Simulation summary

Q: What does r2SCAN+rVV10 give for Pt1 Te4 W1 in No. 10?
A: The energy of formation is -0.05 eV/atom.

Q: What does PBEsol give for ordered Zr₀.₂₅Ti₀.₇₅Si₂ in No. 21 (uniaxial strain ∥ [100]: +2%, transverse dimensions constant)?
A: The density of states within about 0.4 eV of the Fermi level is 0.351 states/eV per atom, the energy relative to the unstrained cell is 5.163 meV/atom and the uniaxial stress, positive in tension is 5.985 GPa.